HSE06 (VASP, on a learned potential's structure) predicts that an interfacial Si diffusion step in Si(110)/SiO₂ (model A, -0.1% strain, path Si³⁺-O-Si⁴⁺, across #1, Si-O-Si = 125°) has a ΔEf referenced to the same atom in the Si crystal of 3.26 eV, a total-energy change for the migration step of 0.203 eV and a migration energy barrier of 0.293 eV.